Calculated properties

Calculations on Rb4K2Hg2O (space group C2/m, No. 12) with r²SCAN yield a nearest-neighbour bond length d(K–O) of 2.57 Å, a nearest-neighbour bond length d(Rb–O) of 2.76 Å and a Hg–Hg nearest-neighbor distance of 2.94 Å. With r2SCAN+U, we obtain for NiIrAsO6 (space group P-31c, No. 163) a nearest-neighbour bond length d(As–O) of 1.85 Å, a nearest-neighbour bond length d(Ir–O) of 1.95 Å and a nearest-neighbour bond length d(Ni–O) of 2.10 Å. With r²SCAN, we obtain for K2CaV2O7 (space group P-1, No. 2) a nearest-neighbour bond length d(V–O) of 1.66 Å, a nearest-neighbour bond length d(Ca–O) of 2.31 Å and a nearest-neighbour bond length d(K–O) of 2.68 Å. With r²SCAN, we obtain for Ti6MnBi2 (space group P-62m, No. 189) a nearest-neighbour bond length d(Ti–Mn) of 2.48 Å and a nearest-neighbour bond length d(Ti–Bi) of 2.90 Å. Calculations on Ti2TaSe6 (space group C2/m, No. 12) with r2SCAN+rVV10 yield a nearest-neighbour bond length d(Ti–Se) of 2.53 Å and a nearest-neighbour bond length d(Ta–Se) of 2.57 Å. Calculations on HfWMn (space group Imma, No. 74) with r²SCAN yield a nearest-neighbour bond length d(W–Mn) of 2.59 Å, a W–W nearest-neighbor distance of 2.59 Å and a nearest-neighbour bond length d(Hf–Mn) of 3.03 Å. With r²SCAN, we obtain for Ag2Zn2Ga (space group P4/mbm, No. 127) a nearest-neighbour bond length d(Ag–Zn) of 2.62 Å and a Ga–Ga nearest-neighbor distance of 2.78 Å. With r²SCAN, we obtain for PrPtAl (space group Pnma, No. 62) a nearest-neighbour bond length d(Pt–Al) of 2.60 Å and a nearest-neighbour bond length d(Pr–Pt) of 2.94 Å.